amorphous gallium zinc oxide with an atomic Ga:Zn ratio of 1:5, Zn atom (bonded to 5 O; 3.35 Å from the defect) at an O vacancy holding one H (charge -1; as H on metal; the missing O was bonded to 1 Ga and 2 Zn; nearest metals Zn at 1.8 Å, Zn at 2.1 Å, Zn at 2.7 Å, Zn at 2.7 Å and Ga at 2.9 Å) by LAK on r2SCAN geometries (remark: such values missed their lab check; a learned potential made the glass; metals trap two of the electrons, and in HSE06 such forms are almost never as stable as charge +1) -> quadrupole coupling C_Q of ⁶⁷Zn 22.0 MHz
amorphous InGaZnO_x (In/Ga/Zn molar ratio 5/1/6), Zn atom (neighbours O at 1.90, 1.93 and 1.93 Å; H at 1.71 Å; nearest metal In at 2.95 Å; 1.71 Å from the defect) at an O vacancy holding one H (charge -1; as H on metal; the missing O was bonded to 2 In and 2 Zn; nearest metals Zn at 1.9 Å, In at 2.1 Å, In at 2.1 Å, Zn at 2.5 Å and In at 3.2 Å) by r²SCAN (remark: such values missed their lab check; a learned potential made the glass; it may ionize in a larger cell; metals trap two of the electrons, and in HSE06 such forms are almost never as stable as charge +1) -> quadrupole coupling C_Q of ⁶⁷Zn 19.5 MHz, field-gradient asymmetry η 0.70
amorphous InGaZnO_x (In/Ga/Zn molar ratio 2/1/1), Zn atom (bonded to 4 O; 3.92 Å from the defect) at an O vacancy (charge +2; the missing O was bonded to 4 In; nearest metals In at 2.1 Å, In at 2.2 Å, In at 2.6 Å, In at 2.9 Å and In at 3.5 Å) by HSE06 on r2SCAN geometries (remark: such values missed their lab check; a learned potential made the glass) -> quadrupole coupling C_Q of ⁶⁷Zn 20.6 MHz
low-density a-InGaZnO₄ model with ρ = 4.75 g·cm⁻³, Zn atom (bonded to 5 O; 2.47 Å from the defect) at interstitial H (charge -1; as a hydroxyl; nearest metals Ga at 2.5 Å, Zn at 2.5 Å, Ga at 2.9 Å, Zn at 2.9 Å and Zn at 3.2 Å) by LAK on r2SCAN geometries (remark: such values missed their lab check; a learned potential made the glass; metals trap two of the electrons, and in HSE06 such forms are almost never as stable as charge +1; includes a lasting rearrangement of the glass) -> quadrupole coupling C_Q of ⁶⁷Zn -17.7 MHz
amorphous InGaZnO_x (In/Ga/Zn molar ratio 1/1/4), Zn atom (bonded to 4 O; 3.98 Å from the defect) at interstitial H (charge -1; as H on metal; nearest metals Zn at 1.7 Å, Zn at 1.8 Å, Zn at 2.4 Å, Zn at 2.6 Å and Zn at 2.6 Å) by LAK on r2SCAN geometries (remark: such values missed their lab check; a learned potential made the glass; usually not the lowest form at this charge) -> quadrupole coupling C_Q of ⁶⁷Zn -19.6 MHz
amorphous InGaZnO_x (In/Ga/Zn molar ratio 3/1/2), Zn atom (bonded to 4 O; 3.70 Å from the defect) at interstitial H (charge -1; as H on metal; nearest metals Zn at 1.8 Å, In at 1.9 Å, In at 2.8 Å, Zn at 3.1 Å and Ga at 3.3 Å) by LAK on r2SCAN geometries (remark: such values missed their lab check; a learned potential made the glass; usually not the lowest form at this charge) -> quadrupole coupling C_Q of ⁶⁷Zn -26.7 MHz
amorphous InGaZnO_x (In/Ga/Zn molar ratio 1/3/2), Zn atom (bonded to 4 O; 3.89 Å from the defect) at an O vacancy holding one H (charge -1; as H on metal; the missing O was bonded to 1 In, 1 Ga and 1 Zn; nearest metals Zn at 1.5 Å, Ga at 1.6 Å, In at 2.4 Å, Ga at 3.1 Å and Zn at 3.3 Å) by LAK on r2SCAN geometries (remark: such values missed their lab check; a learned potential made the glass; the structure isn't a minimum in HSE06; metals trap two of the electrons, and in HSE06 such forms are almost never as stable as charge +1) -> quadrupole coupling C_Q of ⁶⁷Zn 20.5 MHz
amorphous InGaZnO_x (In/Ga/Zn molar ratio 4/2/3), Zn atom (bonded to 4 O at 1.92 to 2.02 Å), melt-quench model no. 1, without defects by r2SCAN with semicore states (remark: such values missed their lab check; a learned potential made the glass; the sign means little, as η is near 1) -> quadrupole coupling C_Q of ⁶⁷Zn 6.7 MHz
amorphous gallium zinc oxide with an atomic Ga:Zn ratio of 5:1, Zn atom (bonded to 4 O at 1.89 to 2.24 Å), melt-quench model no. 1, without defects by r2SCAN with semicore states (remark: such values missed their lab check; a learned potential made the glass) -> quadrupole coupling C_Q of ⁶⁷Zn 37.3 MHz
amorphous indium zinc oxide with an atomic In:Zn ratio of 1:3, Zn atom (bonded to 4 O; 3.46 Å from the defect) at an O vacancy holding one H (charge +1; as H on metal; the missing O was bonded to 2 In and 2 Zn; nearest metals Zn at 1.8 Å, In at 2.2 Å, In at 2.4 Å, Zn at 2.6 Å and Zn at 3.0 Å) by HSE06 on r2SCAN geometries (remark: such values missed their lab check; a learned potential made the glass) -> quadrupole coupling C_Q of ⁶⁷Zn 18.9 MHz
amorphous InGaZnO_x (In/Ga/Zn molar ratio 10/1/1), Zn atom (bonded to 4 O; 3.38 Å from the defect) at interstitial H (charge -1; as H on metal; nearest metals In at 1.7 Å, In at 2.2 Å, Zn at 2.3 Å, Zn at 3.4 Å and In at 3.5 Å) by LAK on r2SCAN geometries (remark: such values missed their lab check; a learned potential made the glass; usually not the lowest form at this charge; includes a lasting rearrangement of the glass; the sign means little, as η is near 1) -> quadrupole coupling C_Q of ⁶⁷Zn 21.2 MHz
amorphous InGaZnO_x (In/Ga/Zn molar ratio 1/1/2), Zn atom (bonded to 3 O and 2 H; to 4 O without the defect; 1.71 Å from the defect) at an O vacancy holding two H (charge 0; as two H on metals; the missing O was bonded to 1 In and 3 Zn; nearest metals Zn at 1.8 Å, In at 2.1 Å, Zn at 2.1 Å, Zn at 2.6 Å and Zn at 3.5 Å) by r²SCAN (remark: such values missed their lab check; a learned potential made the glass) -> quadrupole coupling C_Q of ⁶⁷Zn 37.7 MHz, field-gradient asymmetry η 0.59
amorphous gallium zinc oxide with an atomic Ga:Zn ratio of 1:1, Zn atom (bonded to 4 O; 3.02 Å from the defect) at interstitial H (charge +1; as a hydroxyl; nearest metals Ga at 2.4 Å, Ga at 2.6 Å, Zn at 2.6 Å, Zn at 2.6 Å and Zn at 2.6 Å) by LAK on r2SCAN geometries (remark: such values missed their lab check; a learned potential made the glass; includes a lasting rearrangement of the glass) -> quadrupole coupling C_Q of ⁶⁷Zn -7.3 MHz
amorphous In-Zn oxide (In:Zn = 1:5), Zn atom (bonded to 5 O at 1.99 to 2.36 Å), defect-free, quenched sample 1 by r2SCAN with semicore states (remark: such values missed their lab check; a learned potential made the glass) -> quadrupole coupling C_Q of ⁶⁷Zn 26.9 MHz
amorphous InGaZnO_x (In/Ga/Zn molar ratio 4/1/1), Zn atom (bonded to 6 O at 2.05 to 2.40 Å), melt-quench model no. 2, without defects by r2SCAN with semicore states (remark: such values missed their lab check; a learned potential made the glass) -> quadrupole coupling C_Q of ⁶⁷Zn 14.0 MHz
amorphous In-Zn oxide (In:Zn = 1:2), Zn atom (bonded to 5 O; to 4 O without the defect; 3.99 Å from the defect) at an O vacancy holding one H (charge +1; as H on metal; the missing O was bonded to 2 In and 2 Zn; nearest metals Zn at 2.0 Å, Zn at 2.1 Å, In at 2.1 Å, In at 2.4 Å and Zn at 3.4 Å) by HSE06 on r2SCAN geometries (remark: such values missed their lab check; a learned potential made the glass) -> quadrupole coupling C_Q of ⁶⁷Zn -15.8 MHz